Calculations on the neutral S vacancy in S3Ti in P2_1/m with r²SCAN+rVV10 yield a ΔM_tot per vacancy of 0.00 μB. Calculations on Ag2Al2TeSe3 in C2 with HSEsol yield a magnetic moment of 0.00 μB/atom. Calculations on AuRbS2Se in C2/c with r2SCAN yield a V/N of 29.2 A^3/atom. With HSE06+MBD-FI, we obtain for O3Sn2 in R-3 (scheme: MBD-FI, parts: layers) an E_exf (HSE06+MBD-FI) of 12.3 meV/Å^2.